Calculated properties

[MACE-MPA-0 (machine-learned potential)] orthorhombic titanium monosilicide (TiSi) (space group Cmmm), (100) slab, 9.0 Å thick film: γ_surf = 1.80 J/m2
[EAM (force field)] (10-10) C14 zirconium dialuminide surface, 4.6 Å thick film: γ_surf = 1.18 J/m2
[MS2] hcp Al (space group P63/mmc), (10-10) surface, 4.9 Å film (remark: doubtful: it includes the strain energy of another functional's geometry): γ_surf = 0.86 J/m2 [experiment: Al (fcc, Fm-3m): mean surface energy 1.169 J/m² (polycrystal, ultrasonic measurement)]
[PET-MAD-S 1.6 (machine-learned potential)] rhombohedral strontium subnitride (Sr2N) (space group R-3m), (11-20) slab, 7.7 Å thick film: γ_surf = 0.56 J/m2
[DFT (PBEsol)] (010) orthorhombic NbSn2 surface (space group Fddd), 9.8 Å thick film: γ_surf = 1.31 J/m2
[SevenNet-l3i5 (machine-learned potential)] ReFe3 (space group P63/mmc), (0001) surface, 4.0 Å film: γ_surf = 2.38 J/m2
[EAM (force field)] (010) orthorhombic WMo surface (space group Cmmm), 13.5 Å thick film: γ_surf = 2.38 J/m2
[revPBE] orthorhombic rhodium ditelluride (RhTe2) (space group Pnnm), (100) slab, 8.1 Å thick film (remark: doubtful: it includes the strain energy of another functional's geometry): γ_surf = 0.74 J/m2
[DFT (PBE)] (010) orthorhombic Al3PAs2 surface (space group Imm2), 18.0 Å thick film: γ_surf = 0.72 J/m2
[DFT (PBEsol)] NiCu2 (space group I4/mmm), (001) surface, 15.8 Å film: γ_surf = 1.82 J/m2
[DFT (PBEsol)] CsO3Cl (space group Pmn21), (100) surface, 6.6 Å film (remark: doubtful: it includes the strain energy of another functional's geometry): γ_surf = 0.13 J/m2
[DFT (PBE)] wurtzite InN (space group P63mc), (11-20) surface, 3.6 Å film: γ_surf = 1.04 J/m2